NiRhRu [I4mm]; GGA-PBEsol; mean density of states in a window of roughly ±0.2 eV centred on E_F: 1.358 states/eV per atom; mean Fermi velocity ⟨v_F⟩: 3.432 10⁵ m/s; G_Hill: 148.9 GPa; isotropic Young's modulus in the Voigt–Reuss–Hill (VRH) scheme: 379.5 GPa; C11: 501.2 GPa; C12: 147.0 GPa
AlIn2Zr [I4/mmm]; r²SCAN; mean density of states in a window of roughly ±0.2 eV centred on E_F: 0.319 states/eV per atom; mean Fermi velocity ⟨v_F⟩: 6.846 10⁵ m/s; direction-averaged Drude plasma frequency: 4.698 eV; in-plane Drude plasma frequency: 4.816 eV; intraband plasma energy for polarisation parallel to the c axis: 4.452 eV; product of resistivity and electron mean free path, averaged over directions: 17.71 10⁻¹⁶ Ω m²
SrAl2GaSi [I4mm]; LDA (VWN); mean density of states in a window of roughly ±0.2 eV centred on E_F: 0.464 states/eV per atom
CaRuY2 [P4/mmm]; r²SCAN; mean density of states in a window of roughly ±0.2 eV centred on E_F: 0.651 states/eV per atom; direction-averaged Drude plasma frequency: 3.396 eV; in-plane Drude plasma frequency: 3.049 eV; intraband plasma energy for polarisation parallel to the c axis: 4.002 eV; product of resistivity and electron mean free path, averaged over directions: 20.69 10⁻¹⁶ Ω m²; basal-plane ρλ: 24.12 10⁻¹⁶ Ω m²
F6K3Zn [P-1]; vdW-DF-C09; mean density of states in a window of roughly ±0.2 eV centred on E_F: 1.052 states/eV per atom
AlMo4W3 [Pmmm]; optB86b-vdW; mean density of states in a window of roughly ±0.2 eV centred on E_F: 0.795 states/eV per atom
PdZn2Zr3 [P4/mmm]; LDA; mean density of states in a window of roughly ±0.2 eV centred on E_F: 0.757 states/eV per atom
Ge2HfTa2Zr [I4mm], -1% [110] uniaxial strain; r²SCAN; mean density of states in a window of roughly ±0.2 eV centred on E_F: 0.400 states/eV per atom; strain-induced change in total energy: 1.893 meV per atom; uniaxial stress (tension positive): -3.441 GPa
Mo3PtRh2 [P-6m2]; HSE; mean density of states in a window of roughly ±0.2 eV centred on E_F: 0.675 states/eV per atom
Hf2V2W3 [R-3m]; r²SCAN+D3(BJ); mean density of states in a window of roughly ±0.2 eV centred on E_F: 1.079 states/eV per atom
Au3Cu5 [Cmmm], -1.2% biaxial strain in the (001) plane; HISS+SOC; mean density of states in a window of roughly ±0.2 eV centred on E_F: 0.247 states/eV per atom; strain-induced change in total energy: 1.617 meV per atom; mean biaxial stress (tension positive): -1.692 GPa
HfMo4Zr [F-43m], lattice fixed to that of HfZrCo4; GGA-PBEsol; mean density of states in a window of roughly ±0.2 eV centred on E_F: 0.598 states/eV per atom
AlN2STi4 [P-6m2]; LDA; mean density of states in a window of roughly ±0.2 eV centred on E_F: 0.480 states/eV per atom
Ga2PdPtTi2 [P-6m2]; WC; mean density of states in a window of roughly ±0.2 eV centred on E_F: 0.632 states/eV per atom
Mo2TaZr [Fm-3m], lattice fixed to that of ZrTaNb2; r²SCAN; mean density of states in a window of roughly ±0.2 eV centred on E_F: 1.315 states/eV per atom; mean Fermi velocity ⟨v_F⟩: 4.675 10⁵ m/s; direction-averaged Drude plasma frequency: 7.317 eV; product of resistivity and electron mean free path, averaged over directions: 5.528 10⁻¹⁶ Ω m²
B19 PtTi [Pmma], +3.38% [100]/[010] shear strain; r²SCAN+rVV10; mean density of states in a window of roughly ±0.2 eV centred on E_F: 0.857 states/eV per atom; mean Fermi velocity ⟨v_F⟩: 3.701 10⁵ m/s; strain-induced change in total energy: 4.023 meV per atom; shear stress: 2.469 GPa